Relaxed structures from a DFT study of an O vacancy near the interface of SiO2 on Si(111)

They can include metastable forms and reference structures, such as a clean host or a free molecule. Learned potentials proposed many of the starting structures, and made any amorphous part.

A periodic cell (H6O84Si182), relaxed in HSE06:
272
Lattice="11.5491 0 0 0 13.3358 0 -0.2515 0.7446 30.4363" pbc="T T T"
Si 9.547 3.654 0.521
Si 7.605 0.252 0.66
Si 11.455 0.336 0.684
Si 0.026 6.939 0.731
Si 3.76 6.95 0.716
Si 1.853 10.309 0.73
Si 9.601 10.298 0.692
Si 5.61 10.378 0.715
Si 3.779 0.435 0.783
Si 1.952 3.498 0.772
Si 5.676 3.629 0.835
Si 7.614 6.883 0.821
Si 7.596 9.197 1.345
Si 7.656 2.505 1.4
Si 1.852 12.556 1.435
Si 11.453 2.548 1.451
Si 1.894 5.762 1.49
Si 9.606 5.832 1.462
Si 3.755 9.174 1.508
Si 11.498 9.168 1.506
Si 9.549 12.519 1.461
Si 5.671 12.568 1.52
Si 5.663 5.848 1.577
Si 3.819 2.535 1.768
Si 7.62 9.178 3.748
Si 7.651 2.496 3.789
Si 11.467 2.518 3.825
Si 9.585 5.821 3.824
Si 1.849 12.521 3.809
Si 9.551 12.508 3.821
Si 1.873 5.8 3.852
Si 5.687 5.844 3.909
Si 3.775 9.167 3.857
Si 11.48 9.161 3.851
Si 5.691 12.523 3.868
Si 3.793 2.507 4.055
Si 9.555 1.389 4.618
Si 7.643 4.718 4.598
Si 11.487 4.719 4.647
Si 1.853 8.036 4.619
Si 5.714 8.079 4.629
Si 9.534 8.056 4.59
Si 3.76 11.399 4.629
Si 7.624 11.384 4.595
Si 11.477 11.395 4.606
Si 1.822 1.383 4.661
Si 5.747 1.389 4.681
Si 3.779 4.742 4.726
Si 1.831 1.367 7.016
Si 5.729 1.37 7.022
Si 9.553 1.377 6.979
Si 7.641 4.714 6.958
Si 11.485 4.713 6.996
Si 1.856 8.036 6.971
Si 9.545 8.045 6.963
Si 5.714 8.061 6.985
Si 3.768 11.383 6.991
Si 7.632 11.369 6.96
Si 11.472 11.382 6.965
Si 3.781 4.723 7.052
Si 7.643 0.243 7.776
Si 3.776 0.268 7.785
Si 11.456 0.251 7.792
Si 1.847 3.595 7.79
Si 5.726 3.602 7.765
Si 9.552 3.602 7.757
Si 7.626 6.932 7.768
Si 11.476 6.94 7.76
Si 3.783 6.951 7.779
Si 1.836 10.257 7.753
Si 5.703 10.278 7.769
Si 9.553 10.264 7.762
Si 1.852 3.586 10.137
Si 5.733 3.589 10.107
Si 9.553 3.597 10.106
Si -0.06 6.93 10.119
Si 3.783 6.928 10.122
Si 7.626 6.924 10.132
Si 1.829 10.238 10.107
Si 5.706 10.263 10.127
Si 9.557 10.257 10.129
Si 7.634 13.568 10.125
Si 11.453 13.574 10.148
Si 3.774 0.256 10.152
Si -0.09 2.474 10.89
Si 3.802 2.504 10.891
Si 7.647 2.455 10.886
Si 1.864 5.809 10.912
Si 5.693 5.799 10.909
Si 9.565 5.824 10.891
Si 3.765 9.151 10.879
Si 7.634 9.15 10.911
Si 1.835 12.448 10.896
Si 5.704 12.475 10.931
Si -0.089 9.133 10.952
Si 9.53 12.465 10.966
Si 7.662 2.44 13.232
Si -0.085 2.464 13.232
Si 3.821 2.518 13.238
Si 9.584 5.82 13.239
Si 3.758 9.137 13.218
Si 1.824 12.419 13.245
Si 1.878 5.797 13.272
Si 5.686 5.776 13.266
Si -0.103 9.113 13.332
Si 7.64 9.139 13.271
Si 5.699 12.466 13.294
Si 9.505 12.462 13.339
Si 1.885 1.35 13.837
Si 7.663 4.676 13.922
Si 5.69 8.023 13.941
Si 5.72 1.376 14.027
Si -0.054 4.682 14.021
Si 3.765 11.335 14.035
Si 9.567 1.362 14.119
Si 1.864 8.014 14.056
Si 11.422 11.343 14.098
Si 3.768 4.705 14.179
Si 9.508 7.998 14.154
Si 7.582 11.324 14.162
Si 1.925 1.312 16.118
Si 7.689 4.626 16.23
Si 5.683 8.008 16.255
Si 5.722 1.365 16.372
Si -0.02 4.681 16.366
Si 1.877 8.005 16.41
Si 3.731 11.309 16.384
Si 9.595 1.369 16.512
Si 11.351 11.319 16.466
Si 3.771 4.699 16.621
Si 9.467 7.922 16.561
Si 7.525 11.281 16.566
Si 3.793 13.553 17.029
Si 1.814 3.417 17.146
Si 5.8 3.598 17.135
Si 7.434 6.751 17.147
Si 1.76 10.24 17.114
Si 0.065 13.588 17.059
Si 9.609 3.646 17.218
Si -0.042 6.893 17.176
Si 7.611 13.568 17.17
Si 3.851 7.015 17.307
Si 5.548 10.109 17.284
Si 9.437 10.142 17.36
H 3.737 13.601 18.507
O 0.555 13.763 18.631
O 1.535 2.963 18.726
O 6.155 3.815 18.738
O 6.876 6.42 18.688
O 1.692 10.264 18.748
O 7.439 13.66 18.801
O 9.721 3.892 18.852
O 4.142 7.403 18.907
O 5.282 9.788 18.902
O 9.374 9.996 19.011
Si 1.199 1.601 19.538
Si 0.179 6.786 19.505
Si 6.545 5.119 19.625
H 1.211 5.796 19.887
Si 4.58 8.662 19.872
O 10.261 6.244 20.039
O 0.634 8.246 20.105
Si 9.513 4.798 20.187
Si 1.659 9.513 20.168
Si 8.026 13.238 20.226
O 2.529 1.055 20.27
O 9.565 13.69 20.33
O 7.921 4.89 20.434
O 7.89 11.639 20.428
O 3.186 9.14 20.544
Si 8.849 10.334 20.506
O 5.276 5.285 20.632
O 0.115 1.873 20.697
O 5.583 8.384 21.137
O 8.051 9.117 21.214
O 1.159 10.594 21.249
O 7.255 0.701 21.368
Si 10.648 0.844 21.416
O 10.102 10.649 21.45
O 10.113 4.113 21.497
O 4.747 1.29 21.558
Si 3.157 1.417 21.703
O -0.12 12.864 21.92
Si -0.081 11.254 22.024
O 2.713 2.92 22.128
Si 5.163 5.396 22.244
Si 6.78 8.812 22.192
Si 6.026 0.769 22.377
O 10.008 1.731 22.619
O 6.612 5.972 22.626
O 1.409 6.849 22.59
Si 10.41 3.3 22.842
O 3.939 6.344 22.756
O 2.636 13.744 22.864
O 5.12 3.971 23.005
H 0.651 7.299 22.961
O 6.416 10.155 23.015
O 5.729 12.65 22.975
O 0.404 3.386 23.205
Si 1.961 3.364 23.5
O 6.406 1.771 23.572
Si 2.548 6.318 23.61
O 0.04 10.846 23.567
Si 7.035 6.966 23.815
Si 6.096 11.425 23.935
O 9.677 3.983 24.092
O 2.393 4.788 24.056
Si 5.935 3.188 24.158
Si 2.256 0.703 24.416
O 8.393 6.312 24.497
O 2.315 2.291 24.651
O 7.209 3.983 24.719
O 0.749 13.574 24.683
O 4.828 11.111 24.868
O 7.341 11.801 24.908
H 9.851 13.125 24.927
Si 8.597 4.753 24.984
O 5.849 6.796 24.955
O 2.379 7.126 25.017
Si 0.733 10.596 24.987
O 2.307 10.916 25.005
O 0.611 9.026 25.287
O 4.946 2.944 25.405
O 3.32 13.29 25.37
Si 3.549 11.712 25.631
Si 11.112 13.07 25.661
Si 1.485 7.938 26.093
O -0.007 11.547 26.063
Si 5.778 6.408 26.534
Si 7.526 12.034 26.5
O 9.034 4.671 26.551
Si 5.101 3.395 26.943
O 5.831 4.843 26.933
O 7.456 13.599 26.867
O 0.348 7.155 26.966
O 8.936 11.378 26.955
O 11.017 13.994 26.969
O 7.072 7.157 27.1
O 4.409 6.912 27.189
O 2.471 8.611 27.188
O 3.758 11.517 27.224
O 6.363 11.281 27.295
O 5.961 2.289 27.732
O 10.944 3.217 27.726
O 3.677 3.472 27.676
O 8.533 2.423 27.796
Si 9.423 3.754 27.837
O 10.636 9.412 27.779
O 1.602 1.886 27.895
Si 7.297 1.432 27.968
Si 0.005 1.743 28.021
Si 3.77 8.122 28.018
Si 5.011 10.896 28.044
O 9.475 7.094 28.086
Si 10.914 7.827 28.071
O 4.862 9.297 28.091
Si 9.335 10.325 28.113
Si 7.983 7.686 28.284
O 8.096 9.296 28.296
Si 2.707 2.725 28.717
O 9.237 4.459 29.294
O 7.285 0.817 29.457
O 11.138 1.194 29.482
O 0.008 7.668 29.536
O 3.401 7.655 29.508
O 9.528 11.137 29.488
O 3.51 1.639 29.626
O 1.974 3.87 29.615
O 5.082 11.431 29.552
O 7.275 7.252 29.653
H 1.603 11.007 29.675
H 5.265 4.389 29.793

A periodic cell (H6O84Si182), relaxed in HSE06:
272
Lattice="11.5491 0 0 0 13.3358 0 -0.2515 0.7446 30.4363" pbc="T T T"
Si 7.584 0.202 0.616
Si 9.559 3.6 0.594
Si 11.473 0.251 0.729
Si 1.983 3.441 0.743
Si 5.612 10.317 0.699
Si 9.61 10.255 0.714
Si 3.801 0.386 0.799
Si 0.059 6.885 0.784
Si 3.782 6.915 0.761
Si 1.863 10.269 0.753
Si 5.687 3.598 0.851
Si 7.633 6.841 0.911
Si 7.652 2.449 1.409
Si 11.483 2.489 1.444
Si 7.602 9.163 1.369
Si 1.924 5.7 1.513
Si 9.632 5.788 1.515
Si 3.761 9.138 1.535
Si 11.508 9.127 1.527
Si 1.877 12.509 1.474
Si 5.679 12.506 1.515
Si 9.53 12.482 1.461
Si 5.672 5.807 1.628
Si 3.834 2.493 1.772
Si 7.642 2.466 3.793
Si 11.477 2.489 3.821
Si 7.617 9.16 3.767
Si 1.856 12.494 3.836
Si 9.536 12.489 3.82
Si 1.88 5.767 3.871
Si 5.685 5.818 3.949
Si 9.592 5.796 3.863
Si 3.775 9.145 3.878
Si 11.48 9.138 3.867
Si 5.689 12.493 3.865
Si 3.79 2.486 4.058
Si 9.553 1.372 4.612
Si 7.643 4.69 4.611
Si 1.851 8.009 4.628
Si 9.532 8.038 4.605
Si 5.712 8.06 4.649
Si 3.763 11.376 4.646
Si 7.618 11.366 4.608
Si 11.467 11.379 4.603
Si 1.823 1.362 4.67
Si 5.74 1.362 4.678
Si 11.494 4.686 4.662
Si 3.778 4.714 4.751
Si 1.821 1.366 7.021
Si 5.715 1.365 7.016
Si 9.54 1.379 6.971
Si 7.631 4.707 6.966
Si 11.477 4.701 7.008
Si 1.843 8.027 6.977
Si 9.532 8.043 6.971
Si 5.703 8.061 7.002
Si 3.76 11.38 6.999
Si 7.618 11.372 6.966
Si 11.457 11.382 6.958
Si 3.77 4.714 7.07
Si 1.821 10.256 7.74
Si 3.765 0.268 7.784
Si 7.629 0.251 7.771
Si 11.439 0.255 7.779
Si 1.837 3.589 7.804
Si 5.716 3.595 7.768
Si 9.539 3.599 7.765
Si 3.771 6.946 7.785
Si 7.614 6.928 7.773
Si 11.46 6.933 7.762
Si 5.692 10.283 7.78
Si 9.54 10.268 7.755
Si 3.754 0.276 10.144
Si 7.608 0.262 10.117
Si 11.423 0.263 10.128
Si 1.833 3.598 10.146
Si 5.714 3.601 10.106
Si 9.528 3.614 10.113
Si 3.763 6.94 10.125
Si 7.605 6.939 10.134
Si 11.462 6.94 10.119
Si 1.806 10.256 10.089
Si 5.686 10.291 10.133
Si 9.534 10.281 10.113
Si 3.786 2.519 10.892
Si 7.622 2.478 10.9
Si 11.434 2.493 10.888
Si 1.838 5.825 10.91
Si 5.674 5.809 10.905
Si 9.537 5.839 10.903
Si 3.742 9.171 10.858
Si 7.615 9.174 10.895
Si 11.434 9.155 10.921
Si 1.804 12.475 10.86
Si 5.683 12.511 10.935
Si 9.501 12.493 10.94
Si 3.798 2.55 13.236
Si 7.627 2.482 13.249
Si 11.43 2.5 13.226
Si 3.728 9.174 13.188
Si 7.614 9.183 13.246
Si 1.776 12.469 13.195
Si 1.839 5.829 13.266
Si 5.66 5.801 13.259
Si 9.544 5.852 13.256
Si 11.41 9.156 13.287
Si 5.666 12.528 13.3
Si 9.462 12.511 13.304
Si 1.854 1.39 13.819
Si 5.667 8.057 13.892
Si -0.091 4.714 14.026
Si 7.626 4.709 13.968
Si 1.822 8.06 14.007
Si 3.712 11.388 13.964
Si 11.376 11.391 14.036
Si 5.691 1.437 14.082
Si 9.534 1.401 14.114
Si 9.483 8.049 14.128
Si 7.551 11.372 14.135
Si 3.734 4.737 14.16
Si 1.89 1.368 16.098
Si 5.661 8.053 16.193
Si 7.653 4.695 16.293
Si 1.819 8.074 16.346
Si 3.651 11.391 16.289
Si -0.067 4.722 16.373
Si 11.289 11.393 16.388
Si 9.557 1.422 16.505
Si 5.689 1.477 16.451
Si 9.453 8.012 16.526
Si 7.484 11.353 16.531
Si 3.717 4.749 16.591
Si 1.68 10.314 17.039
Si 0.027 13.64 17.023
Si 3.755 13.61 17.01
Si 1.772 3.46 17.143
Si -0.079 6.946 17.141
Si 7.444 6.86 17.132
Si 5.471 10.196 17.123
Si 5.745 3.742 17.248
Si 3.789 7.069 17.183
Si 7.577 13.631 17.183
Si 9.574 3.686 17.255
Si 9.402 10.228 17.336
H 3.664 13.574 18.485
O 0.519 13.783 18.595
O 1.515 2.978 18.718
O 6.987 6.619 18.714
O 5.088 9.931 18.717
O 1.486 10.359 18.664
O 4.066 7.462 18.778
O 7.462 13.698 18.819
O 9.696 3.878 18.899
O 5.995 4.116 18.855
O 9.378 10.119 18.993
Si 1.183 1.601 19.512
Si 0.168 6.828 19.461
Si 6.591 5.378 19.7
Si 4.407 8.793 19.66
H 1.27 5.907 19.82
O 10.305 6.226 20.044
O 0.503 8.312 20.065
Si 1.501 9.593 20.075
O 2.509 1.033 20.226
Si 9.533 4.806 20.23
Si 8.046 13.284 20.247
O 9.594 13.697 20.35
O 3.031 9.214 20.369
O 7.952 4.997 20.476
Si 8.809 10.369 20.49
O 7.861 11.688 20.463
O 0.131 1.852 20.698
O 5.516 5.803 20.83
O 5.41 8.61 20.895
O 7.964 9.106 21.062
O 1.059 10.645 21.196
O 7.33 0.802 21.389
Si 10.671 0.839 21.449
O 4.756 0.944 21.402
O 10.014 10.62 21.517
Si 3.215 1.298 21.641
O 10.094 4.127 21.561
Si 6.621 8.809 21.916
O -0.175 12.838 21.996
O 3.025 2.843 22.111
Si -0.152 11.229 22.063
Si 6.049 0.774 22.339
Si 5.505 6.082 22.43
O 1.539 6.871 22.583
O 10.123 1.753 22.671
O 6.638 7.313 22.675
O 2.607 13.704 22.824
Si 10.585 3.311 22.852
O 4.096 6.681 22.947
H 0.697 7.16 22.932
O 0.624 3.44 22.97
O 6.41 10.028 22.956
O 5.985 12.671 23.048
O 5.869 4.66 23.101
O 6.134 2.011 23.351
Si 2.159 3.355 23.392
Si 2.662 6.361 23.633
O 0.055 10.766 23.58
O 2.662 4.777 23.885
Si 6.198 11.329 23.9
Si 6.122 3.425 24.115
O 10.011 3.92 24.219
Si 2.281 0.691 24.386
O 2.372 2.287 24.588
O 8.54 6.066 24.608
O 0.778 13.588 24.708
Si 7.495 7.358 24.755
O 4.881 11.094 24.788
O 7.535 3.609 24.858
O 7.441 11.597 24.906
H 9.898 13.038 24.935
Si 0.786 10.538 24.988
O 2.361 10.87 24.951
Si 8.821 4.557 25.092
O 6.039 6.493 25.142
O 2.35 6.999 25.091
O 4.989 3.295 25.265
O 0.664 8.98 25.338
O 3.357 13.257 25.316
Si 3.604 11.676 25.568
Si 11.159 13.019 25.672
Si 1.498 7.865 26.146
O 0.083 11.51 26.069
Si 7.617 11.891 26.486
O 9.207 4.558 26.665
Si 5.839 6.21 26.716
O 7.62 13.463 26.844
Si 5.143 3.309 26.877
O 0.361 7.088 27.016
O 9.015 11.233 26.955
O 11.025 13.921 26.991
O 5.951 4.677 27.206
O 7.128 7.025 27.24
O 2.519 8.509 27.221
O 3.827 11.455 27.159
O 4.452 6.754 27.307
O 6.425 11.213 27.306
O 5.949 2.034 27.433
O 3.711 3.315 27.605
Si 7.306 1.308 27.9
O 1.638 1.764 27.93
O 8.503 2.36 27.881
O 10.975 3.079 27.917
O 10.693 9.335 27.865
Si 9.464 3.638 27.96
Si 3.823 8.032 28.045
O 4.916 9.209 28.024
Si 5.052 10.813 28.008
Si 0.047 1.599 28.09
Si 10.96 7.751 28.148
O 9.523 7.02 28.207
Si 9.382 10.239 28.164
Si 8.035 7.611 28.403
O 8.142 9.217 28.383
Si 2.755 2.635 28.703
O 7.178 0.758 29.417
O 9.242 4.396 29.376
O 11.204 0.981 29.524
O 9.546 11.102 29.512
O 5.075 11.321 29.531
O 3.567 1.581 29.64
O 2.043 3.81 29.588
O 0.085 7.587 29.596
O 3.453 7.649 29.556
H 1.614 10.979 29.698
H 5.268 4.374 29.81
O 7.292 7.19 29.751
